DFT results

r2SCAN meta-GGA predicts that orthorhombic Rh₄FeCa₂B₄ (No. 69) has a shear modulus of elasticity of 92 GPa and an elastic modulus (E) of 231 GPa.